DFT results

- Ti-Zn compound Ti₃Zn in Pmmn, No. 59: r²SCAN interband ε2 at 0.5 eV 70, interband ε2 at 0.75 eV 48, interband ε2 at 1 eV 44, interband ε2 at 1.25 eV 39, interband ε2 at 1.5 eV 30, interband ε2 at 2 eV 25
- rhodium gallium germanide RhGa₂Ge in Cmcm, No. 63: r²SCAN interband ε2 at 0.5 eV 21, interband ε2 at 0.75 eV 28, interband ε2 at 1 eV 38, interband ε2 at 1.25 eV 40, interband ε2 at 1.5 eV 41, interband ε2 at 2 eV 27
- La-Au-Ga compound LaAu₂Ga in P6₃/mmc, No. 194: r²SCAN interband ε2 at 0.5 eV 100, interband ε2 at 0.75 eV 42, interband ε2 at 1 eV 21, interband ε2 at 1.25 eV 13, interband ε2 at 1.5 eV 9.9, interband ε2 at 2 eV 11
- Y₈Pt₃PTe₄ in R-3m, No. 166: r2SCAN+rVV10 interband ε2 at 3 eV 10, interband ε2 at 5 eV 8.8
- silver chromium oxide Ag₂CrO₂ in P-3m1, No. 164: r2SCAN+U interband ε2 at 3 eV 3.2, interband ε2 at 5 eV 5.2
- YMg2Pd4Zn in R-3m: r²SCAN interband ε2 at 3 eV 8.2, interband ε2 at 5 eV 5.4
- Ta-W-Ru compound Ta₅W₄Ru in P4/mmm, No. 123: r²SCAN interband ε2 at 0.5 eV 80, interband ε2 at 0.75 eV 42, interband ε2 at 1 eV 41, interband ε2 at 1.25 eV 43, interband ε2 at 1.5 eV 27, interband ε2 at 2 eV 21
- molybdenum nitride Mo₅N₆ in P6₃/mcm, No. 193: r²SCAN interband ε2 at 3 eV 13, interband ε2 at 5 eV 15
- Bi₃Te₂Se in P-3m1, No. 164: r2SCAN+rVV10 interband ε2 at 3 eV 20, interband ε2 at 5 eV 2.6
- lanthanum iridium germanide LaIrGe₂ in Immm, No. 71: r²SCAN interband ε2 at 0.5 eV 43, interband ε2 at 0.75 eV 29, interband ε2 at 1 eV 27, interband ε2 at 1.25 eV 18, interband ε2 at 1.5 eV 17, interband ε2 at 2 eV 13
- Mg3HfZr12 in P4/mmm: r²SCAN interband ε2 at 3 eV 16, interband ε2 at 5 eV 6.1
- Ti₂Ni₂PdPtAl₂ in P-4m2, No. 115: r²SCAN interband ε2 at 0.5 eV 52, interband ε2 at 0.75 eV 40, interband ε2 at 1 eV 23, interband ε2 at 1.25 eV 14, interband ε2 at 1.5 eV 18, interband ε2 at 2 eV 14
- Ta₃SiS₆ in P6₃/mcm, No. 193: r²SCAN interband ε2 at 0.5 eV 18, interband ε2 at 0.75 eV 5.7, interband ε2 at 1 eV 2.7, interband ε2 at 1.25 eV 0.35, interband ε2 at 1.5 eV 0.14, interband ε2 at 2 eV 5.4
- calcium nickel silicide CaNi₃Si₂ in C2/m, No. 12: r²SCAN interband ε2 at 0.5 eV 95, interband ε2 at 0.75 eV 51, interband ε2 at 1 eV 30, interband ε2 at 1.25 eV 23, interband ε2 at 1.5 eV 22, interband ε2 at 2 eV 13
- scandium hafnium phosphide Sc₂HfP₃ in C2/m, No. 12: r²SCAN interband ε2 at 0.5 eV 4.4, interband ε2 at 0.75 eV 5.1, interband ε2 at 1 eV 6.6, interband ε2 at 1.25 eV 6.8, interband ε2 at 1.5 eV 7.1, interband ε2 at 2 eV 8.1
- Ba-Ir-Au compound Ba₂IrAu in P2₁/m, No. 11: r²SCAN interband ε2 at 3 eV 8.9, interband ε2 at 5 eV 5.9
- lanthanum platinum tin antimonide LaPt₂SnSb in P4/nmm, No. 129: r²SCAN interband ε2 at 0.5 eV 38, interband ε2 at 0.75 eV 29, interband ε2 at 1 eV 19, interband ε2 at 1.25 eV 15, interband ε2 at 1.5 eV 14, interband ε2 at 2 eV 15
- Ag-Zn-Ga compound Ag₅Zn₅Ga₂ in C2/m, No. 12: r²SCAN interband ε2 at 3 eV 8.2, interband ε2 at 5 eV 3.1
- NiGe₂P₃ in Imm2, No. 44: r²SCAN interband ε2 at 3 eV 17, interband ε2 at 5 eV 11
- dysprosium antimonide Dy₄Sb₃ in I-43d, No. 220: r2SCAN+rVV10 interband ε2 at 0.5 eV 83, interband ε2 at 0.75 eV 14, interband ε2 at 1 eV 12, interband ε2 at 1.25 eV 17, interband ε2 at 1.5 eV 14, interband ε2 at 2 eV 10
- BaCu5GaP2 in P4/mmm: r²SCAN interband ε2 at 3 eV 9.5, interband ε2 at 5 eV 8.0
- Mg-In-Bi compound Mg₁₄InBi in P-6m2, No. 187: r²SCAN interband ε2 at 3 eV 4.6, interband ε2 at 5 eV 0.93
- Ba-Au-Bi compound BaAuBi₃ in Pmn2₁, No. 31: r2SCAN+rVV10 interband ε2 at 3 eV 13, interband ε2 at 5 eV 5.8
- scandium zirconium nitride ScZr₄N in C2/c, No. 15: r²SCAN interband ε2 at 3 eV 12, interband ε2 at 5 eV 7.3